Simulation summary

Formula  Symmetry  Functional  Remark  Result
Na2Zn2O3  P21/c  r2SCAN  -  average atomic basin volume of sodium from Bader analysis 8.7 Å³; average atomic basin volume of zinc from Bader analysis 11.5 Å³; average atomic basin volume of oxygen from Bader analysis 16.1 Å³
Ga3ScY  Cmcm  r2SCAN  -  nearest-neighbour Ga–Ga distance 2.38 Å; NN Sc–Ga separation 2.83 Å; NN Y–Ga separation 3.12 Å
Zn3Ir2La2  C2/m  r2SCAN  -  volume-normalized absorption cross section of a small nanosphere in water (400–700 nm) 15 μm²/μm³; volume-normalized absorption cross section of a small nanosphere in water (700–1350 nm) 5.4 μm²/μm³
VBa2O4  P2_1/c  HSE06  -  computed Eg 2.56 eV
YScIn  P63/mmc  r2SCAN  -  spontaneous magnetization 0.13 T; P(EF) 71 %
FeBa2SbO6  Fm-3m  r2SCAN+U  -  number of electrons in occupied 5p states per Sb atom 1.1; occupied Sb 5p band centre relative to the VBM -4.53 eV; number of electrons in occupied 2p states per O atom 5.2; occupied O 2p band centre relative to the VBM -1.93 eV
C17H13AgClN3O4S  P-1  r2SCAN+rVV10  -  number of electrons in occupied 2p states per N atom 3.7; occupied N 2p band centre relative to the VBM -5.22 eV; number of electrons in occupied 1s states per H atom 0.6; occupied H 1s band centre relative to the VBM -6.59 eV; number of electrons in occupied 3p states per S atom 1.5; occupied S 3p band centre relative to the VBM -7.80 eV
NiCaO3  R-3c  HSE06  -  computed Eg 0.00 eV
Al2MgSe4  R-3m  r2SCAN+rVV10 shifted to the HSE06 gap  -  n(E ⊥ c) at 589 nm 2.45; c-axis refractive index at 589 nm 2.53
ZnSrAsI  R-3m  r2SCAN+rVV10  -  number of electrons in occupied 5p states per I atom 5.6; occupied I 5p band centre relative to the VBM -2.31 eV
OsBr6Cl2  P2_1/c  r2SCAN+rVV10  -  DOS effective mass m*_DOS (holes) 5.0 m0; effective density of states in the valence band at room temperature 2.8e+20 cm⁻³; separation of the two highest valence bands in the VBM spin channel 0.00 eV
Nb4Co2In5  P2/m  r2SCAN  -  number of electrons in occupied 4d states per Nb atom 4.4; band center ε_4d − EF of occupied Nb states -2.38 eV; number of electrons in occupied 3d states per Co atom 7.7; band center ε_3d − EF of occupied Co states -2.57 eV; number of electrons in occupied 5s states per In atom 1.0; band center ε_5s − EF of occupied In states -6.26 eV
U2AsON  P3m1  r2SCAN  -  Drude plasma energy ħΩ_p 0.55 eV; rms Fermi velocity ⟨v_F²⟩^(1/2) 0.93 ×10⁵ m/s; ρ0λ product 164 ×10⁻¹⁶ Ω m²; smallest principal plasma frequency 0.52 eV; largest principal plasma frequency 0.57 eV; product of bulk resistivity and mean free path (ρ0λ) along the optimal axis 158 ×10⁻¹⁶ Ω m²
La6AsP3Se2  C2/m  r2SCAN+rVV10  -  band center ε_4p − EF of occupied As states -2.27 eV; number of electrons in occupied 3p states per P atom 3.8; band center ε_3p − EF of occupied P states -2.50 eV; number of electrons in occupied 4p states per Se atom 4.5; band center ε_4p − EF of occupied Se states -4.02 eV
CsPbCl5  Immm  r2SCAN+rVV10  -  ΔHf -1.35 eV/atom
Ac2TiP2N6  R-3m  r2SCAN  -  effective mass of electrons in the (001) plane 0.98 m0; electron effective mass along the c axis 4.1 m0
vacancy-ordered double perovskite TiRb2I6  -  r2SCAN+rVV10  -  NN Ti–I separation 2.75 Å; NN Rb–I separation 3.99 Å
CuPO4  P2_1/c  r2SCAN  -  NN P–O separation 1.53 Å; NN Cu–O separation 1.82 Å
Tl3Cd2NiF9  P-3m1  r2SCAN+U  -  number of electrons in occupied 3d states per Ni atom 8.1; occupied Ni 3d band centre relative to the VBM -1.59 eV; number of electrons in occupied 2p states per F atom 5.7; occupied F 2p band centre relative to the VBM -2.57 eV
C2H5KN3O4PS  P-1  r2SCAN+rVV10  -  volume 11.9 Å3/atom
CuNiPdO4  Imma  r2SCAN+U  -  spontaneous magnetization 0.16 T; P(EF) 100 %
Rh12Sr2Ge7  P-6  r2SCAN  -  G-modulus 65.4 GPa; Young's modulus of elasticity 174 GPa; lateral contraction ratio ν 0.33; density 9.50 g/cm³; K 168 GPa; elastic anisotropy (universal index) 0.32
AgNdSrS3  C2/m  r2SCAN  4f levels left out  convex hull distance ΔE_hull 9 meV per atom; density 4.93 g/cm³
V5W4Pd  P4/mmm  r2SCAN  metallic, and in good metals electrons carry most of the heat  Pugh's ductility index (B/G) 3.29; speed of longitudinal sound waves 5.14 km/s; transverse speed of sound 2.39 km/s; Debye-averaged speed of sound 2.69 km/s; θD 329 K; minimum lattice contribution to the thermal conductivity 0.93 W/m·K
RuCoSe4  P2_1/c  r2SCAN  -  net magnetic moment μ 0.17 Bohr magnetons per atom
Pu2FrCl6  C2/m  r2SCAN+U  -  ΔHf -2.38 eV/atom
BiAu2Rb4Sb  Amm2  HSE06  -  computed Eg 1.68 eV
Nb10Ge6C  P-31m  r2SCAN  -  computed Eg 0.00 eV
ZnSrOTe  Pnma  r2SCAN  -  effective electron mass in the b direction 0.19 m0; electron effective mass along the c axis 0.23 m0; electron mass parallel to the a-axis 0.31 m0
InSr3O  P6_3/mmc  r2SCAN+rVV10  -  volume 28.7 Å3/atom
Zn2BaF6  C2/m  HSE06  -  computed Eg 6.92 eV
NiPS3  C2/m  r2SCAN  -  average spin moment per Ni atom including induced moments 1.88 Bohr magnetons